First-principles data

With GGA-PBE, we obtain for orthorhombic barium iodide (space group Pnma) ((001) biaxial strain, ε = +4.5%) a frequency of the lowest Γ-point optical mode (negative values denote imaginary frequencies) of 13.36 cm⁻¹.

With mBJ, we obtain for In3Al3Sb3PAs2 (space group Cm) (at 1.5 GPa) a calculated E_gap of 0.70 eV.

Calculations on monoclinic TeSe5 (space group C2) (at 1.5 gigapascals) with PET-OMAD-S+D3(BJ) (machine-learned potential) yield an average volume per atom of 22.8 Å³/atom.

Calculations on trigonal NbZrHfN3 (space group P3m1) with r²SCAN yield an average volume per atom of 11.4 Å³/atom.